Computed values

ordered W0.5Mo0.5Se2 in P-6m2, No. 187, neutral vacancy on the Mo sublattice (V_Mo), 24-atom cell, from the pure elements by rev-vdW-DF2 → defect formation enthalpy ΔH_f 5.08 eV
ordered HfTa0.5Nb0.5Se4, freestanding sheet by PBEsol → vacuum work function 4.97 eV
gamma-HAlO2 in Cmc21, No. 36, neutral vacancy on the H sublattice (V_H), under +0.8% of biaxial strain in the (010) plane, 32-atom cell, from the pure elements by SevenNet-l3i5+D3(BJ) (machine-learned potential) → defect formation enthalpy ΔH_f 2.71 eV
Th2Cu, (101) film, about 9 Å thick by LDA → vacuum work function 3.46 eV
Ta3MoSe8 in P1, No. 1 by PBE+D3(BJ) (remark: doubtful) → near-Fermi-level density of states (DOS, window half-width ≈ 0.4 eV) 0.565 states/eV per atom
HfGeZrTiO8 in C2 by r2SCAN → theoretical maximum gap around the Fermi energy 3.648 eV, theoretical HOMO-LUMO energy gap ΔE_HL 3.648 eV
W3Ge2Si4, slab cut parallel to the (100) plane, about 12 Å thick ({112} on the underlying tetragonal axes), with Pt for the outermost Si by PBE → vacuum work function 4.22 eV
ordered AlAs0.75P0.25 in P-43m, No. 215 by PBE → average volume per atom 22.8 Å3/atom
MoGe (001) in P213, No. 198, 7.5 Å film by PBE → near-Fermi-level density of states (DOS, window half-width ≈ 0.2 eV) 0.688 states/eV per atom
In3GaTe2Se2 in P3m1, I substituting for Te (next to 3 Ga), 1 in 8 by PBE+D3 (remark: doubtful: it includes the strain energy of another functional's geometry) → substitution energy 0.42 eV
WMoS2Se2 in Cm, sheet, 2 layers by r2SCAN+D3(BJ) (remark: doubtful) → ionization energy 4.61 eV
BiSbSeTe2 in Cm, neutral Te vacancy (site 2 of 4), 30-atom cell, from the pure elements by LAK (remark: doubtful: it includes the strain energy of another functional's geometry) → defect formation enthalpy ΔH_f 0.93 eV
K2PdAs2 in Cmcm, No. 63 by r2SCAN → theoretical VBM–CBM gap 0.92 eV
Al2BP3 in P3m1, Se substituting for P (next to 4 Al), 16.7% Se by r2SCAN → length of lattice vector a 3.610 angstrom, cell length c 9.416 angstrom, average nearest-neighbor distance at the 4-coordinate dopant site 2.473 angstrom, volumetric strain based on volume per atom 0.765 %
TiTaSi4 in F222, No. 22 by LDA → near-Fermi-level density of states (DOS, window half-width ≈ 0.4 eV) 0.293 states/eV per atom
Mg4Ni3 (001) in C2/m, No. 12, 5.3 Å film by PBEsol → vacuum work function 4.07 eV
molybdenum(IV) telluride, As substituting for Te (As_Te) in a sheet, 12.5% As by r2SCAN → maximum site-projected spin moment 0.249 Bohr magnetons
TaNbCN in P3m1, No. 156 by MACE-MPA-0 (machine-learned potential) → average volume per atom 11.3 Å3/atom
Au5Ag in C2/m by r2SCAN → theoretical VBM–CBM gap 0.00 eV
HfO2 in P42/nmc, (100) surface, 3.6 Å film by PBEsol → theoretical VBM–CBM gap 3.76 eV [measured: bulk HfO2 (phase not stated): band gap = 5.68 eV]
ordered Mg0.5Cd0.5Se (11-20) in P3m1, No. 156, 4.3 Å film by PBEsol → surface energy σ 0.39 J m⁻²
RuGe2 in Fm-3m, (111) surface, 6.8 Å film by PBEsol → surface energy σ 0.80 J m⁻²
Mg2AsI in P3m1, No. 156 by LDA → theoretical maximum gap around the Fermi energy 1.508 eV, theoretical HOMO-LUMO energy gap ΔE_HL 1.508 eV
α-tin(II) oxide, freestanding sheet, 2 layers by vdW-DF-C09 → CBM depth below vacuum 3.45 eV [measured: SnO (P4/nmm): electron affinity = 3.8 eV (printed film about 4 nm thick, UPS)]
1T-stannic sulfide, freestanding sheet, 1 layer by LDA → CBM depth below vacuum 5.54 eV [measured: SnS2 (P-3m1): electron affinity = 4.16 eV (single crystal, 300 K, slight surface contamination, possible band bending, XPS and IPES)]
TaNbSeSTe2 in P3m1, N substituting for S (next to 3 Nb), 1 in 6 by r2SCAN+D3(BJ) → near-Fermi-level density of states (DOS, window half-width ≈ 0.4 eV) 0.674 states/eV per atom
In2PAs in R3m by PBEsol → formation energy -0.19 eV/atom
α-mercury(I) molybdate in C2/c, No. 15, freestanding sheet, 1 layer by r2SCAN+rVV10 → ionization energy 7.31 eV
NiFe (010) in Cmmm, No. 65, 16.1 Å film by PBE → surface energy σ 2.23 J m⁻²
CaMgTi4O8 in Amm2, No. 38 by PBE → mass density 4.353 g/cm3, average distance from each atom to its closest neighbor 2.053 angstrom, length of lattice vector a 10.09 angstrom, b-axis lattice constant 2.982 angstrom, cell length c 9.729 angstrom, mean interatomic distance between calcium and its 6 nearest neighbouring atoms 2.350 angstrom
β-tritin tetranitride (0001), 5.2 Å film by PBEsol → surface energy σ 1.71 J m⁻²
ordered Hf0.5Zr0.5O2 in I-4m2, No. 119 by MACE-MPA-0+D3(BJ) (machine-learned potential) → polycrystalline shear modulus in the Voigt-Reuss-Hill approximation 35.68 GPa, Hill Young's modulus E_H 99.76 GPa, elastic tensor component C11 290.1 GPa, elastic tensor component C12 106.1 GPa, elastic tensor component C13 122.4 GPa, elastic tensor component C33 202.4 GPa